Simulation summary

## scandium(III) molybdate (Sc<sub>2</sub>Mo<sub>3</sub>O<sub>12</sub>) (Pbcn, no. 60)
r²SCAN results
V<sub>zz</sub> at the Sc nucleus: 0.42 ×10²¹ V/m²
(V<sub>xx</sub> − V<sub>yy</sub>)/V<sub>zz</sub> at the Sc site: 0.28
Sc quadrupolar coupling constant C<sub>Q</sub> (absolute value): 2.25 MHz
highest Sc NQR frequency: 0.479 MHz

## AgTeO<sub>4</sub> (P2/m, no. 10)
r²SCAN+rVV10 results
V<sub>zz</sub> at the Ag nucleus: -9.45 ×10²¹ V/m²
(V<sub>xx</sub> − V<sub>yy</sub>)/V<sub>zz</sub> at the Ag site: 0.37
V<sub>zz</sub> at the Te nucleus: -14.2 ×10²¹ V/m²
(V<sub>xx</sub> − V<sub>yy</sub>)/V<sub>zz</sub> at the Te site: 0.92